{"compound": "InAsO3", "space_group": "No. 62", "method": "r2SCAN", "net magnetic moment μ [μ_B/atom]": 0.00}
{"compound": "Al2AgLiSe4", "space_group": "No. 82", "method": "r2SCAN", "net magnetic moment μ [μ_B/atom]": 0.00}
{"compound": "W2Ba2N5", "space_group": "No. 12", "method": "HSE06", "net magnetic moment μ [μ_B/atom]": 0.00}
{"compound": "koutekite (Cu5As2)", "method": "r2SCAN+rVV10", "net magnetic moment μ [μ_B/atom]": 0.00}